DFT results

r2SCAN+rVV10 with HSE06 band edges gives Fm-3m Pt(111)/P6₃/mmc BaNiO₃(10-10) (remark: this method failed a lab check: a barrier's change between two metals on one substrate) an electron barrier of 0.912 eV and a hole barrier of 2.28 eV.

r2SCAN with HSE06 band edges predicts that a ZrGe/Si(111) Schottky contact has an electron barrier of 0.245 eV and a hole barrier of 0.874 eV.

r2SCAN+rVV10 with HSE06 band edges gives P6₃/mcm Zr₅Si₃(10-10)/F-43m HfPdSn(110) (remark: this method failed a lab check: a barrier's change between two metals on one substrate) an electron barrier of 0.364 eV and a hole barrier of 0.217 eV.

r2SCAN+rVV10 with HSE06 band edges gives Fm-3m Ir(111) on P3121 GeO2(10-11) (remark: this method failed a lab check: a barrier's change between two metals on one substrate) an electron barrier of 1.15 eV and a hole barrier of 4.28 eV.

r2SCAN+rVV10 with HSE06 band edges gives C2/m TiO(001)/R-3m RbLaO₂(0001) (remark: this method failed a lab check: a barrier's change between two metals on one substrate) an electron barrier of 4.04 eV and a hole barrier of 0.705 eV.

r2SCAN with hybrid band edges predicts that amorphous La2Si2O7 on GaN (remark: a learned potential made the glass; this method failed a lab check: barrier for electrons) has an electron barrier of 2.63 eV.

r2SCAN+rVV10 with HSE06 band edges predicts that P4/nmm ZrSiSe(001) on Ama2 Sr2GeSe4(100) (remark: this method failed a lab check: a barrier's change between two metals on one substrate) has an electron barrier of 2.01 eV and a hole barrier of 0.626 eV.

r2SCAN with HSE06 band edges gives an Al/InGaAs₂(110) Schottky contact (remark: this method failed a lab check: a barrier's change between two contacts on one III–V crystal; this method failed a lab check: a barrier's change between two nitrides or other such compounds on Si or Ge) an electron barrier of -0.0904 eV and a hole barrier of 0.609 eV.

r2SCAN+rVV10 with HSE06 band edges gives Fm-3m Al(110) on Pmn21 Cu3AsS4(010) (remark: this method failed a lab check: a barrier's change between two metals on one substrate) an electron barrier of 0.484 eV and a hole barrier of 0.485 eV.

r2SCAN+rVV10 with HSE06 band edges predicts that P63/mmc Zr(0001) on P21/m HfS3(001) (remark: this method failed a lab check: a barrier's change between two metals on one substrate) has an electron barrier of -0.0562 eV and a hole barrier of 1.99 eV.

r2SCAN+rVV10 with HSE06 band edges gives Fm-3m HoTe(100) on C2/m Ga2O3(100) (remark: this method failed a lab check: a barrier's change between two metals on one substrate; 4f levels left out) an electron barrier of 0.0346 eV and a hole barrier of 4.13 eV.

r2SCAN+rVV10 with HSE06 band edges gives Fd-3m LiGa(110)/Fm-3m Na₂Te(111), coincidence cell 2 (remark: this method failed a lab check: a barrier's change between two metals on one substrate) an electron barrier of 1.02 eV and a hole barrier of 1.70 eV.

r2SCAN+rVV10 with HSE06 band edges predicts that Fm-3m Ag(111)/P2/c InNbO₄(010) (remark: this method failed a lab check: a barrier's change between two metals on one substrate) has an electron barrier of 1.61 eV and a hole barrier of 3.26 eV.

r2SCAN+rVV10 with HSE06 band edges predicts that Fm-3m DyH2(111) on F-43m InSb(110) (remark: this method failed a lab check: a barrier's change between two metals on one substrate; 4f levels left out) has an electron barrier of -0.275 eV and a hole barrier of 0.364 eV.

r2SCAN+rVV10 with HSE06 band edges predicts that Fm-3m Ag(111) on P63/mmc Sc2O2S(0001) (remark: this method failed a lab check: a barrier's change between two metals on one substrate) has an electron barrier of 0.964 eV and a hole barrier of 2.28 eV.

r2SCAN+rVV10 with HSE06 band edges gives Pmmn Cu₃Sn(100)/Pnma SrCaGe(001) (remark: this method failed a lab check: a barrier's change between two metals on one substrate) an electron barrier of 0.478 eV and a hole barrier of 0.378 eV.